Calculations on the reaction MoO2I2(g) + 2/3 NH3(g) → Mo(s) + 1/3 N2(g) + O2(g) + 2 HI(g) with ωB97M-V with measured sublimation enthalpies (remark: this method missed its lab check) yield a change in enthalpy on reaction, ΔH, at 298 K of 4.10 eV.
With CCSD(T) with measured sublimation enthalpies, we obtain for the reaction Ru(C2H5)Cp(CO)2(g) + 2 HCHO(g) → Ru(s) + 7/2 C2H2(g) + 4 CO(g) + 7/2 H2(g) a change in enthalpy on reaction, ΔH, at 298 K of 8.29 eV.
With ωB97M(2) with measured sublimation enthalpies, we obtain for the reaction Rh(CH2CHCH2)(CO)2(g) + 3 O3(g) → Rh(s) + 5/6 CH3CHCH2(g) + 5/2 CO2(g) + 3 O2(g) (remark: the same calculation in ωB97M-V missed its lab check) a change in enthalpy on reaction, ΔH, at 298 K of -13.23 eV.
With ωB97M-V with measured sublimation enthalpies, we obtain for the reaction Ir(C2H4)2Cp(g) + 5/4 (CH3)3CNH2(g) → Ir(s) + 51/8 C2H4(g) + 5/4 HCN(g) (remark: this method missed its lab check) a change in enthalpy on reaction, ΔH, at 298 K of 4.57 eV.
With ωB97M-V with measured sublimation enthalpies and rev-vdW-DF2's formation energy of the solid, we obtain for the reaction TiI4(g) + 10/3 SiH3CH3(g) → TiSi2(s) + 4/3 SiI3CH3(g) + 4 H2(g) + 2 CH4(g) (remark: this method missed its lab check) a change in enthalpy on reaction, ΔH, at 298 K of -2.10 eV.
With ωB97M-V with measured sublimation enthalpies and rev-vdW-DF2's formation energy of the solid, we obtain for the reaction Sc(MeCp)3(g) + 3 [Al(CH3)2Cl]2(g) → Al3Sc(s) + 3 Al(CH3)Cl2(g) + 9/2 cyclo[C(CH2)CHCHCHCH](g) + 21/2 H2(g) (remark: this method missed its lab check) a change in enthalpy on reaction, ΔH, at 298 K of 15.86 eV.
With ωB97M(2) with measured sublimation enthalpies and rev-vdW-DF2's formation energy of the solid, we obtain for the reaction NbH3Cp2(g) + 2 SiHCl3(g) + 11/6 H2(g) → NbSi2(s) + CpH(g) + 5/3 CH3CCH(g) + 6 HCl(g) (remark: the same calculation in ωB97M-V missed its lab check) a change in enthalpy on reaction, ΔH, at 298 K of 5.82 eV.
With ωB97M-V with measured sublimation enthalpies and rev-vdW-DF2's formation energy of the solid, we obtain for WSi₂(s) growth from W(C₆H₆)₂ and Si₂H₆ vapors with 6 C₂H₂ and 3 H₂ as gaseous by-products per formula unit (remark: this method missed its lab check) a change in enthalpy on reaction, ΔH, at 298 K of 8.70 eV.
Calculations on the reaction 5 AlH3(N(CH3)3)(g) + TiF4(g) → Al3Ti(s) + 2 AlHF2(g) + 5 N(CH3)3(g) + 13/2 H2(g) with ωB97M-V with measured sublimation enthalpies and rev-vdW-DF2's formation energy of the solid (remark: this method missed its lab check) yield a change in enthalpy on reaction, ΔH, at 298 K of -0.51 eV.